DFT results

With rev-vdW-DF2, we obtain for the dissociation of adsorbed MoI₄ into adsorbed MoI₃ and I on NH-precovered Mo(110) (10.7 NH per nm²) (1.12 nm² surface supercell) (remark: the barrier may be far too high, as the path may not begin at the reactant's lowest pose; the layer rearranges into a higher form than its reference, and a lower one may exist) a r(Mo···I) of the scissile bond in the transition structure of 3.38 Å, a TS imaginary mode frequency with a frozen slab (absolute value) of 36 cm⁻¹, a Bader charge on the adsorbate in the transition state (net) of -0.67 e and a change in forward activation energy on including zero-point energy of -0.01 eV.